DFT results

Ti in Fm-3m / GGA-PBEsol / theoretical density 4.780 g/cm³ / mean NN distance 2.865 Å / unit-cell edge length a 4.052 Å / mean distance d_avg of the 12 nearest atoms from the Ti site 2.865 Å; vs measured: Ti (P63/mmc): density 4.54 g/cm³ (at STP); Ti (fcc, Fm-3m): a = 4.02 Å (film, nanostructure, nanocrystalline, initial growth stage, ion-beam sputtered)
LaBiGa2O6 in P-3m1 / GGA-PBE / theoretical density 6.804 g/cm³ / mean NN distance 2.037 Å / unit-cell edge length a 3.755 Å / c 11.66 Å / mean distance d_avg of the 2 nearest atoms from the Ga site 1.870 Å
ZnSiPAs in R3m / GGA-PBE / theoretical density 3.939 g/cm³ / mean NN distance 2.353 Å / unit-cell edge length a 3.902 Å / c 19.12 Å / mean distance d_avg of the 4 nearest atoms from the As site 2.360 Å
Mg3Si2GeSb6 in P31m, trigonal / r²SCAN / theoretical density 4.132 g/cm³ / mean NN distance 2.625 Å / unit-cell edge length a 7.638 Å / c 7.417 Å / mean first-shell distance at the Sb site 2.737 Å